First-principles data

We ran DFT-r2SCAN on an O atom (bonded to 2 In, 1 Ga and 1 Zn; 3.25 Å from the defect) at interstitial H (charge -1; as a hydroxyl; nearest metals Zn at 2.3 Å, Ga at 2.3 Å, Ga at 2.5 Å, Ga at 2.6 Å and Zn at 2.9 Å) in glassy InGaZnO4 (remark: such values missed their lab check; a learned potential made the glass; it may ionize in a larger cell; metals trap two of the electrons, and in HSE06 such forms are almost never as stable as charge +1) and found that its quadrupole coupling C_Q of ¹⁷O is 1.96 MHz and its field-gradient asymmetry η is 0.40.